First-principles data

crystal & symmetry & case & functional & remark & isotropic ¹¹⁵In hyperfine coupling a [MHz] & axial ¹¹⁵In hyperfine coupling b (A∥ = a + 2b) [MHz] \\
\hline
bixbyite In2O3 & - & Zn_In–F_i center, charge -1, spin 1/2, on the In site with 6 O at a mean 2.18 Å, about C1 symmetry, nucleus: In with 6 O at 2.11 to 2.24 Å, 3.53 Å from the atom with the most spin & r2SCAN on HSE06 geometries & the isotropic part lacks core polarization & -25.3 & 0.54 \\
zinc-blende InP & F-43m & N on P's site next to a vacancy of In, charge -2, spin 1/2, about Cs symmetry, nucleus: In with 4 P at 2.55 to 2.58 Å, 2.55 Å from the atom with the most spin & r2SCAN on HSE06 geometries & the isotropic part lacks core polarization; in a test radical the isotropic part was over 25% off the all-electron value & -86.1 & -1.33 \\